compound, symmetry, case, theory, result
RbGeO6I, P312, -, PBE0, theoretical bandgap energy 5.50 eV
β-PtO2, Pnnm, -3% uniaxial strain along [001], AM05, theoretical smallest direct gap 0.864 eV